PBEsol run on YBiO2F2 in P-4m2, neutral F vacancy, 24-atom cell finished: cell spin magnetic moment = 0.969 μ_B, highest spin magnetic moment among all atomic sites = 0.101 μ_B
PBEsol+SOC run on cubic yttrium sesquioxide, palladium-on-yttrium substitution (PdY) (site 1 of 2), substituted fraction x = 1/16 finished: cell spin magnetic moment = 0.996 μ_B, highest spin magnetic moment among all atomic sites = 0.555 μ_B, maximum absolute local orbital moment = 0.130 μ_B
rVV10 run on In2S2Se in No. 166, two-dimensional crystal, 1-layer finished: ionization potential = 6.59 eV
r2SCAN-L run on Mg3HfZr12 in P4/mmm, neutral Hf interstitial, 32-atom cell, from the pure elements (remark: doubtful: it includes the strain energy of another functional's geometry) finished: ΔEf = 4.35 eV
MACE-MPA-0 (machine-learned potential) run on FeCo2Ga(110) surface in No. 225, 8.0 Å thin film finished: surface energy σ = 2.03 J m-2
HSE06 run on Ga3AlP2Sb2 in Pmm2 finished: calculated maximum gap around the Fermi energy = 0.942 eV, calculated energy gap between occupied and unoccupied states = 0.942 eV
vdW-DF2 run on TaMo2S6 in No. 8 finished: average DOS within approximately ±0.4 eV of the Fermi level = 0.321 states/eV per atom
BLYP run on WC-type molybdenum monophosphide, zinc-on-molybdenum substitution (ZnMo), substituted fraction x = 1/27 finished: average DOS within approximately ±0.4 eV of the Fermi level = 0.407 states/eV per atom
LDA run on SnSSe in No. 160, neutral selenium-site vacancy (VSe) (site 1 of 2), 24 atoms per supercell finished: calculated energy gap between occupied and unoccupied states = 0.068 eV
r2SCAN run on Rh2Pt(100) surface in No. 62, 8.1 Å thin film finished: nearest-neighbor distance averaged over all atoms = 2.605 Å, distance between the top and bottom atomic planes of the slab = 6.558 Å, minimum distance between any two atoms = 2.561 Å
HSE06 run on Cs2PdS2 in No. 36 finished: calculated Eg = 2.23 eV
PBEsol run on SrCa2Pd2 in No. 127 finished: average DOS within approximately ±0.4 eV of the Fermi level = 0.437 states/eV per atom
r2SCAN run on Sr3PdGa3 in No. 2 finished: a-axis length = 4.432 Å, unit cell dimension b = 6.312 Å, c lattice constant = 14.91 Å
r2SCAN run on Rh5AgIn4 in No. 123 finished: a-axis length = 3.199 Å, c lattice constant = 15.90 Å, density = 11.04 g cm⁻³, nearest-neighbor distance averaged over all atoms = 2.733 Å, minimum distance between any two atoms = 2.691 Å
r2SCAN run on Nb4Cu3 in No. 65 finished: a-axis length = 4.947 Å, unit cell dimension b = 8.561 Å, c lattice constant = 5.024 Å
r2SCAN run on TiPd2 in No. 139, gold-on-palladium substitution (AuPd), substituted fraction x = 1/18 finished: ΔE_sub = -0.01 eV
r2SCAN run on ScInGaN3 in C2, neutral N vacancy (site 3 of 3), 36-atom cell, from the pure elements finished: ΔEf = 3.03 eV
r2SCAN run on La2Sb(001) surface in No. 129, 9.0 Å thin film finished: nearest-neighbor distance averaged over all atoms = 3.341 Å, distance between the top and bottom atomic planes of the slab = 6.247 Å, minimum distance between any two atoms = 3.312 Å
vdW-DF2 run on La2Au4Ga3Sb in No. 115, neutral gallium-on-lanthanum antisite (GaLa), 30 atoms per supercell finished: average DOS within approximately ±0.4 eV of the Fermi level = 0.491 states/eV per atom
WC run on Sr3Ga4(100) surface in No. 71, 10.7 Å thin film finished: vacuum work function = 2.45 eV
LDA run on YNiCuZn in R3m, (11-20) surface, 8.3 Å film finished: vacuum work function = 4.25 eV
PBEsol run on Hf2IrAl3 in No. 194 finished: elastic stiffness constant C33 = 293.1 GPa, elastic stiffness constant C44 = 108.2 GPa, VRH Poisson's ratio = 0.259, polycrystalline longitudinal sound velocity = 5.194 km/s, vt (polycrystal) = 2.964 km/s, θD^el = 385.6 K
HSE06 run on NaSrCuF6 in P312, neutral F vacancy, 27-atom cell finished: calculated energy gap between occupied and unoccupied states = 2.733 eV, cell spin magnetic moment = 5 μ_B, highest spin magnetic moment among all atomic sites = 1.227 μ_B
HSE06+D3 run on MoSSe in No. 160, two-dimensional crystal, 2-layer finished: cleaving energy = 0.36 J m-2